[r2SCAN] NiTe2V (P-3m1, No. 164): bulk modulus B = 62 GPa
[r2SCAN] BaPRbS4 (Pnma, No. 62): E_form = -1.41 eV atom⁻¹
[r2SCAN+rVV10, against HSE06's band edges] As4Cd2GeSn (I-4, No. 82), Ni_i: donor ionization energy = 0.34 eV, min(E_T − E_V, E_C − E_T) for the deepest defect level = 0.06 eV
[r2SCAN] CaLi4P2 (R-3m, No. 166): density ρ = 1.86 g/cc, formation energy ΔE_cp relative to the most competing phases = 4 meV/atom, cohesive energy = 3.13 eV atom⁻¹
[r2SCAN+rVV10] Pb3Te4 (R-3m, No. 166), (01-15) slab: surface energy = 0.27 J m-2
[HSE06] Cu2GeHgSe3Te (Cm, No. 8): calculated minimum direct energy gap = 0.45 eV, calculated energy gap including spin-orbit interaction = 0.33 eV
[PBEsol] UMoC2 (Pnma), (012) surface: work function = 2.93 eV
[r2SCAN+rVV10] RhSn2 (I4/mcm, No. 140): shear modulus = 58 GPa, Young modulus = 151 GPa